compound, symmetry, system, theory, remark, result
the reaction Co(EtCp)2* → Co(cyclo[C(CHCH3)CHCHCHCH])(EtCp)* + H* on Al/Co-terminated CoAl(110) precovered with 1.9 CH3CH(CH2)CH3 per nm², -, 1.6 nm² cell, r²SCAN+rVV10//rev-vdW-DF2, the same calculation in rev-vdW-DF2 missed its lab check on clean surfaces' barriers; the program warned about an electronic state; any barrier to entering the layer is left out; the slab's lower magnetic state isn't used, transition-state energy relative to the gas-phase reactant -0.72 eV
wurtzite GaN, P63mc, "interstitial N, charge -1, Cs symmetry, local vibrational mode: the 2nd highest of 5, mostly of atoms other than the defect's N", r2SCAN meta-GGA, -, harmonic frequency 916 1/cm; harmonic vibrational wavenumber after ¹⁴N → ¹⁵N isotopic substitution of one N atom 1.45 Å from the defect's N 889 1/cm
the aqueous reaction CH3C(O)OOH + H15FOSi10 (SMILES O[Si]1(F)[SiH]2[SiH2][SiH]3[SiH2][SiH]([SiH2]2)[SiH2][SiH]1[SiH2]3) → CH3COOH + H15FO2Si10 (SMILES O[Si]1(F)O[SiH]2[SiH2][SiH]3[SiH2][SiH]([SiH2]2)[SiH2][SiH]1[SiH2]3), -, "undissociated molecules at 1 mol/L in pure water, no explicit solvent", PBE0-D3(BJ)/SMD//B3LYP-D4, checked against only a few measurements, ΔG of reaction (25 °C) -492.8 kJ mol⁻¹
InAs (F-43m) at a substitutional Cd doping level of 6.6×10²⁰ cm⁻³ (In-site dopant fraction x = 3.7%), -, "periodically repeated neutral impurity, at the pure host's r2SCAN+rVV10 lattice constants, SOC not included", r2SCAN meta-GGA, the same calculation in HSE06 missed its lab check, optical band gap widening 0.416 eV; hole effective mass from the plasma frequency 0.486 m0; unscreened plasma frequency 1.37 eV
bixbyite indium sesquioxide, -, "interstitial He diffusion, path: the lowest for long-range travel, charge 0", DFT (PBEsol), not checked against measurements, "lowest principal value of the migration dipole tensor, P_saddle − ⟨P_ground⟩ with the ground state averaged over its orientations (positive when it dilates the lattice) -0.6 eV; second-largest eigenvalue of the migration dipole tensor P_sad − ⟨P_gs⟩, ground state averaged over its orientations, positive sign for dilation 3.7 eV; max. principal value of the migration dipole tensor, transition state minus orientational average of the ground state (> 0 for expansion) 4.6 eV"
CO on chlorinated monoclinic HfO2(-111) with 2.3 terminal and 6.9 bridging Cl per nm², -, "adsorbed without dissociation, 0.76/nm²", ωB97M-V//r²SCAN+rVV10, not checked against measurements, ΔE_ads (negative means binding) -0.17 eV
4H-carborundum, -, "P substituting for Si adjacent to a C-site vacancy (PSi–VC), S = 1/2 defect in 4H, Q = 0, occupying C_k and Si_k, ~Cs symmetry", r²SCAN on HSE06 geometries, -, combined contribution of all carbon atoms to the net spin magnetisation 0.29 electrons; combined contribution of all phosphorus atoms to the net spin magnetisation 0.03 electrons; combined contribution of all silicon atoms to the net spin magnetisation 0.68 electrons
gas-phase dissociation BuPO3H2 → CH3CHCH2CH2P(O)(OH)2 + H, -, parent molecule: butylphosphonic acid, r²SCAN-D4//ωB97X-D3(BJ), not checked against measurements, BDE(0 K) 3.92 eV